- amorphous silicon nitride with excess silicon and 13 at.% incorporated H (SiN:H, simulated as Si52N56H16), reaction Si-H + HCl → Si-Cl + H2 of one molecule with one Si-H bond, one site selected as typical, initial bond length 1.48 Å, attacked Si linked to 1 H and 3 N, leaving-group H to 1 Si: r2SCAN on r2SCAN+rVV10 geometries (remark: barely checked against measurements; the glass is a bond-switching model; probably about 0.2 eV too low, to judge by coupled cluster on molecules) transition-state energy (relative to the free gas and the empty glass) 1.62 eV, activation barrier (from the molecule's lowest state beside the bond) 1.74 eV
- a-Si4O5N2, reaction Si-O + HBr → Si-Br + H-O of one molecule with one Si-O bond, single site chosen for a low-energy TS and product: bond length 1.64 Å, Si under attack bound to 3 O and 1 N, departing O bound to 2 Si with a bond angle of 94°: r2SCAN on r2SCAN+rVV10 geometries (remark: barely checked against measurements; a learned potential made the glass; probably about 0.2 eV too low, to judge by coupled cluster on molecules) transition-state energy (relative to the free gas and the empty glass) 0.28 eV, activation barrier (from the molecule's lowest state beside the bond) 0.36 eV
- Si(100)-(2×1), with one Cl on each dimer atom, etch step (*Ge)2(*SiCl)SiCl + Cl(g) → (*Ge)(*SiCl)SiCl2 + *Ge• (Cl• breaking the Si-Ge back bond, from the Si side; Ge in place of two of the site's Si neighbours), 1.18 nm² cell: HSE06-D3(BJ)//r2SCAN+rVV10 (remark: this method missed its lab check on barriers; semilocal DFT tends to lower or remove radicals' barriers; the saddle covers only part of the step; the saddle may be that of another motion; without the halogen atom's spin-orbit coupling) transition-state energy (relative to the separated reactants) -0.17 eV
- α-cristobalite SiO2(101) with 4.9 single silanols per nm², etch step (*O)SiF(CH3)2 + HF(g) + NH3(g) → *OH + NH3(g) + SiF2(CH3)2(g) (HF breaking the last Si-O back bond, with NH3 as the proton's relay), 1.63 nm² cell: HSE06-D3(BJ)//r2SCAN+rVV10 with a ωB97M-V cluster correction (remark: r2SCAN+rVV10 missed its lab check on barriers; a barrierless path may exist; a higher saddle may lie on the way) transition-state energy (relative to the separated reactants) -0.71 eV, reverse barrier (from the adsorbed products) 0.37 eV